With PBE, we obtain for Cs$_{2}$CuInBr$_{6}$ (space group I4/mmm, tetragonal) ((110) in-plane biaxial strain of +0.75%) an E$_{strain}$ of 0.262 meV per atom and an average of the two in-plane principal stresses (tension taken as positive) of 0.205 GPa.
With MACE-MPA-0 (machine-learned potential), we obtain for rocksalt sodium fluoride (space group Fm-3m, cubic) (+2% uniaxial deformation along [110], cell otherwise fixed) a frequency of the lowest Γ-point optical mode (negative values denote imaginary frequencies) of 186.0 1/cm.
Calculations on hexagonal LaCl3 (space group P63/m) (-2.4% biaxial strain in the (0001) plane) with CHGNet 0.3.0 (machine-learned potential) yield an E$_{strain}$ of 2.843 meV per atom and an average of the two in-plane principal stresses (tension taken as positive) of -0.708 GPa.
Calculations on Li$_{2}$ZnTiH$_{8}$ (space group P-1, triclinic) (uniaxial strain ε = -1.5% along [001]) with PBE0 yield a theoretical minimum direct band gap of 3.162 eV.
With PBEsol, we obtain for Mg$_{5}$CdO$_{6}$ (space group Cm, monoclinic) (cell parameters taken from Mg$_{5}$ZnO$_{6}$) a ⟨d$_{NN}$⟩ of 1.992 angstrom and an average of the 5 shortest interatomic distances from the Cd site of 2.165 angstrom.
With r²SCAN+D3(BJ), we obtain for CuPt-ordered InSb$_{0.5}$As$_{0.5}$ (space group R3m, rhombohedral) (remark: doubtful: it includes the strain energy of another functional's geometry) a ΔE relative to I-42d of 17.47 meV per atom.
Calculations on Sc$_{2}$Ge$_{2}$S$_{5}$ (space group P-3m1, trigonal) with LDA yield an orientationally averaged effective hole mass (harmonic average) of 0.397 m0.
Calculations on zincblende beryllium selenide with HSE06@PBE yield a theoretical minimum direct band gap of 5.440 eV. In the lab, BeSe (F-43m) shows a smallest direct gap of 5.5 eV (zincblende, direct gap at zone centre).
With PBE, we obtain for ordered CsCd$_{0.5}$Hg$_{0.5}$Cl$_{3}$ (space group Fm-3m, cubic) a theoretical density of 4.249 g/cc, a ⟨d$_{NN}$⟩ of 2.892 angstrom, a cell parameter a of 10.73 angstrom and an average of the 2 shortest interatomic distances from the Cl site of 2.684 angstrom.
With HSE06@PBE, we obtain for HCdSeCl (space group P6$_{3}$mc, hexagonal) a theoretical E$_{g}$ of 2.63 eV.
Calculations on ordered Ta$_{0.5}$Nb$_{0.5}$Al$_{3}$ (space group P4/mmm, tetragonal) ((001) in-plane biaxial strain of +1%) with MACE-MPA-0 (machine-learned potential) yield an E$_{strain}$ of 3.576 meV per atom and an average of the two in-plane principal stresses (tension taken as positive) of 3.646 GPa.
Calculations on orthorhombic barium titanate ((010) in-plane biaxial strain of -1.5%) with PBE yield a frequency of the lowest Γ-point optical mode (negative values denote imaginary frequencies) of 149.7 1/cm, a mean electronic dielectric constant ε$_{∞}$ of 5.674 and a static refractive index n(0) averaged over directions of 2.382. Experimentally, unstrained BaTiO3 (P4mm) has an electronic permittivity of 5.76 (approximate, square of visible refractive index 2.4). Experimentally, unstrained BaTiO3 (orthorhombic, Amm2) has a refractive index of 2.395 (at 589 nm, least principal value).
With PBEsol, we obtain for HfNbCN (space group R3m) a theoretical density of 10.97 g/cc, a ⟨d$_{NN}$⟩ of 2.227 angstrom, a cell parameter a of 3.164 angstrom, a cell length c of 15.57 angstrom and an average of the 6 shortest interatomic distances from the Hf site of 2.248 angstrom.
Calculations on rutile germanium dioxide (space group P4$_{2}$/mnm, tetragonal) ((001) in-plane biaxial strain of +2.4%) with PBE yield a frequency of the lowest Γ-point optical mode (negative values denote imaginary frequencies) of 160.7 1/cm.
Calculations on Hf3W3Si2C4 (space group P3m1) (on the lattice of Hf3W3Al2C4) with PBEsol yield a ⟨d$_{NN}$⟩ of 2.295 angstrom and an average of the 12 shortest interatomic distances from the Si site of 2.984 angstrom.
With PBEsol, we obtain for ordered In$_{0.5}$Ga$_{0.25}$Al$_{0.25}$N (space group Ama2, orthorhombic) (remark: doubtful: it relaxed to a cell whose proportions differ from the given one's by over 8%) a ΔE relative to the I-4 configuration of 29.25 meV per atom.